Simulation summary

Crystal, Case, Functional, Remark, Result
reaction Mo(N(CH3)2)4* → Mo(CH3NCH2)(N(CH3)2)3* + H* on Mo(110) precovered with 3.4 C2H5 per nm², slab cell with a surface area of 1.75 nm², optB88-vdW//rev-vdW-DF2, the same calculation in rev-vdW-DF2 missed its lab check on clean surfaces' barriers, "energy barrier for the surface reaction from the adsorbed initial state 0.56 eV; transition-state energy relative to the gas-phase reactant -2.07 eV; TS energy shift, covered minus clean surface, gas-referenced 1.46 eV"
the reaction CN* → C* + N* on Ru(10-15), -, optB88-vdW//rev-vdW-DF2, the same calculation in rev-vdW-DF2 missed its lab check, energy barrier for the surface reaction from the adsorbed initial state 1.41 eV
the reaction Al(CH3)F2* → Al(CH3)F* + F* on Rh(111), -, r2SCAN+rVV10//rev-vdW-DF2, the same calculation in rev-vdW-DF2 missed its lab check; the saddle has no imaginary mode on a rigid slab; the slab's lower magnetic state isn't used, energy barrier for the surface reaction from the adsorbed initial state 1.17 eV; transition-state energy relative to the gas-phase reactant -0.43 eV